Calculated properties

Task: estimate the r²SCAN+D3(BJ) result for ZrTiPt2Si2 (space group P-4m2).
Answer: min. optical phonon freq. at Γ (imag. as negative) 107.1 cm^-1, mean clamped-ion dielectric constant 15.64 and directionally averaged long-wavelength refractive index 3.955

Task: estimate the r2SCAN result for KY2NbO6 (space group C2/m).
Answer: min. optical phonon freq. at Γ (imag. as negative) 97.94 cm^-1, mean clamped-ion dielectric constant 3.824 and directionally averaged long-wavelength refractive index 1.955

Q: What does PBEsol+D3(BJ) give for InSbTe$_{2}$Se (space group P2$_{1}$/m)?
A: The computed band gap is 0.00 eV.

Task: estimate the PBEsol result for Ga$_{5}$InSb$_{6}$ (space group P3m1).
Answer: min. optical phonon freq. at Γ (imag. as negative) 26.20 cm^-1

Task: estimate the r²SCAN+rVV10 result for RuSF (space group P3m1) (remark: without LO-TO splitting).
Answer: top zone-centre optical mode 413 cm^-1

Q: What does LC-ωPBE give for Pb$_{3}$MgS$_{4}$ (space group C2/m)?
A: The cell volume per atom is 24.1 Å^3/atom.

Task: estimate the r2SCAN result for Sn$_{2}$Ag$_{2}$Ca (space group Fmmm).
Answer: cell length a 6.415 Å, unit-cell parameter b 6.403 Å, cell length c 11.92 Å, ρ$_{calc}$ 6.688 g cm⁻³, average nearest-neighbor distance ⟨d$_{NN}$⟩ 2.913 Å and Ca–neighbour distance averaged over the 16 closest atoms 3.617 Å

Task: estimate the r2SCAN result for ZnLi$_{2}$Si (space group F$\bar{4}$3m).
Answer: m$_{e}$* 0.43 m_e

Task: estimate the optB86b-vdW result for SrIrZn2 (space group Cm).
Answer: near-Fermi-level density of states (DOS, window half-width ≈ 0.4 eV) 0.489 states/eV per atom

Q: What does BLYP give for Re$_{3}$Nb$_{2}$ (space group C2/m)?
A: The near-Fermi-level density of states (DOS, window half-width ≈ 0.2 eV) is 0.858 states/eV per atom.

Q: What does r²SCAN+rVV10 give for MgHgTe2 (space group P-4m2)?
A: The computed band gap is 1.00 eV.

Q: What does r2SCAN give for InScO3 (space group R32)?
A: The harmonic mean of the directional hole effective masses is 1.435 m_e.

Task: estimate the HSE06 result for Hg$_{3}$NCl$_{3}$ (space group Pm).
Answer: computed min. direct gap 1.687 eV

Q: What does MS0 give for Ti6N (space group P-31m)?
A: The near-Fermi-level density of states (DOS, window half-width ≈ 0.2 eV) is 0.671 states/eV per atom.

Q: What does PBEsol give for AlCuNi$_{2}$ (space group I4/mmm)?
A: The cell volume per atom is 11.2 Å^3/atom.

Task: estimate the PBEsol+SOC result for PbSnGe$_{3}$Si$_{3}$ (space group Pm) ((001)-plane biaxial strain: -1%).
Answer: near-Fermi-level density of states (DOS, window half-width ≈ 0.2 eV) 0.085 states/eV per atom

Q: What does B3LYP give for Sn$_{6}$STe$_{5}$ (space group P$\bar{3}$m1) ((10$\bar{1}$0)-plane biaxial strain: -1.5%) (remark: doubtful: the cells may differ in a second way, such as a distortion that only some of them made, so their differences needn't come from the stated change)?
A: The cell volume per atom is 33.0 Å^3/atom.

Task: estimate the r2SCAN result for MoNbSeTe$_{3}$ (space group P3m1) ((0001)-plane biaxial strain: +3%).
Answer: net magnetization 0.14 μB/atom

Task: estimate the HSE06 result for ordered CdS$_{0.5}$Te$_{0.5}$ (space group Pmn2$_{1}$) (at 0.5 gigapascals).
Answer: computed min. direct gap 1.245 eV

Q: What does PBEsol give for Mn2CoAl (space group P4mm) (remark: doubtful)?
A: The min. optical phonon freq. at Γ (imag. as negative) is 213.1 cm^-1.

Task: estimate the r²SCAN+SOC result for ZnIr$_{2}$Hf (space group P4/mmm).
Answer: cell volume per atom 15.3 Å^3/atom

Task: estimate the HSEsol result for Cu$_{8}$TiZrSc$_{2}$ (space group I4/mmm) (same cell size and shape as Sc$_{2}$ZrTiAg$_{8}$).
Answer: near-Fermi-level density of states (DOS, window half-width ≈ 0.4 eV) 0.313 states/eV per atom, spin polarization near E$_{F}$ 1.47 % and maximum site-projected spin moment 1.123 μ_B

Task: estimate the WC result for GaIn$_{3}$As$_{2}$BiSb (space group Cm).
Answer: formation energy from the elements -0.10 eV per atom

Q: What does PBEsol give for CuLa$_{2}$Ba (space group P4mm)?
A: The K$_{0}$ is 26 GPa.

Q: What does HSE06 give for TaCaBa$_{2}$Se$_{6}$ (space group C2/m)?
A: The computed band gap is 0.00 eV.

Task: estimate the PBEsol result for Sc2InAlN4 (space group P3m1) (at 8 GPa).
Answer: min. optical phonon freq. at Γ (imag. as negative) 134.9 cm^-1, mean κ$_{lat}$ (T = 300 K) 24.04 W/(m·K), κ$_{ph}$(300 K) perpendicular to the c axis 21.73 W/(m·K), lattice thermal conductivity κ$_{L}$ along c at 300 K 28.65 W/(m·K) and orientation-averaged phonon thermal conductivity at 300 K for isotopically pure material 24.06 W/(m·K)

Q: What does r2SCAN give for Ba3CuN2O (space group P4/mmm) (remark: doubtful: a missing or small moment may come from starting with too little spin, or none)?
A: The near-Fermi-level density of states (DOS, window half-width ≈ 0.2 eV) is 0.499 states/eV per atom.

Task: estimate the r²SCAN+SOC result for Ga$_{2}$Ru$_{3}$Mn (space group P$\bar{3}$m1).
Answer: near-Fermi-level density of states (DOS, window half-width ≈ 0.2 eV) 0.618 states/eV per atom, maximum site-projected spin moment 3.232 μ_B and highest atom-resolved orbital moment m$_{L}$ in absolute value 0.023 μ_B

Task: estimate the EAM (force field) result for L12 FeNi$_{3}$ (remark: without LO-TO splitting).
Answer: top zone-centre optical mode 311 cm^-1

Q: What does OFR2 give for Ag$_{2}$Cu$_{3}$Ni (space group P$\bar{3}$m1) (uniaxially strained by +1% along [0001])?
A: The computed band gap is 0.00 eV.

Q: What does LDA give for 1T-VSe2 (space group P-3m1) (-0.8% biaxial strain in the (0001) plane) (remark: doubtful)?
A: The cell volume per atom is 18.4 Å^3/atom.

Q: What does LDA give for nickel gallate (space group P$\bar{3}$m1)?
A: The net magnetization is 0.27 μB/atom.